DFT results

According to DFT-r2SCAN, KSrP in R3̄m, #166 (remark: without LO-TO splitting) has a highest-frequency Γ mode without LO–TO splitting of 252 1/cm.
At the LAK level, Be2Ge2P3Sb in C2 shows a theoretical minimum direct band gap of 1.332 eV.
According to DFT-PBEsol, BiScO₂S in P4mm, #99 has a compression modulus of 101 GPa.
At the DFT-r2SCAN level, Cs₂RhClBr₅ in I4mm, #107 shows a minimum optical phonon frequency ω_min at the Γ point (imaginary modes negative) of 39.96 1/cm.
According to SevenNet-0 (machine-learned potential), CaMgGe in P6₃/mmc, #194 has a heat of formation of -0.49 eV per atom.
According to HISS+SOC, MgCdZnSe3 in Imm2 has a theoretical bandgap energy of 2.60 eV.
According to PET-OMat-S (machine-learned potential), GaAl2As2Sb in Cm has a compression modulus of 58 GPa.
At the DFT-r2SCAN level, Co₈Sn in I4/mmm, #139 shows a minimum optical phonon frequency ω_min at the Γ point (imaginary modes negative) of 119.9 1/cm.